Computed values

the reaction chd* → cyclo[CH2CHCHCHCHCH]* + H* on Ru(0001) precovered with 1.3 dmbd per nm² (1.59 nm² cell, chd: 1,3-cyclohexadiene, dmbd: 2,3-dimethylbutadiene) was studied in harmonic transition-state theory on rev-vdW-DF2 (remark: this method missed its lab check on clean surfaces' barriers; may be too fast, as any rise to the separated fragments isn't counted), where its log10 of the forward rate constant in s⁻¹ at 200 °C equals 13.0, its log10 of the forward rate constant in s⁻¹ at 300 °C equals 13.1 and its log10 of the forward rate constant in s⁻¹ at 400 °C equals 13.1.

Within harmonic transition-state theory on r2SCAN+rVV10//rev-vdW-DF2, the reaction IrCp(CO)2* → Ir(cyclo[CCHCHCHCH])(CO)2* + H* on Ir(111) precovered with 3.7 NH per nm² (1.61 nm² cell) (remark: the same calculation in rev-vdW-DF2 missed its lab check on clean surfaces' barriers; an adsorbate's ring lies on the surface, and has nearly left its metal; the layer has a lower arrangement that the search missed; the layer rearranges into a higher form than its reference, and a lower one may exist; the search may have missed a lower arrangement of the layer; may be too fast, as any rise to the separated fragments isn't counted) is found to have a log10 of the forward rate constant in s⁻¹ at 200 °C of 6.0, a log10 of the forward rate constant in s⁻¹ at 300 °C of 7.3 and a log10 of the forward rate constant in s⁻¹ at 400 °C of 8.2.

the surface step CHCHCCH(O)CH2CH2CC* + O* → CHCHCCH(O)CH2CHCC* + OH* on the (100) face of rhodium was studied in harmonic transition-state theory on RPBE//rev-vdW-DF2, where its log10 of the forward rate constant in s⁻¹ at 200 °C, per site at unit coverages equals 0.9, its log10 of the forward rate constant in s⁻¹ at 300 °C, per site at unit coverages equals 2.9, its log10 of the forward rate constant in s⁻¹ at 400 °C, per site at unit coverages equals 4.4 and its log10(k_rev/s⁻¹) at 300 °C, per site at unit coverages equals 7.5.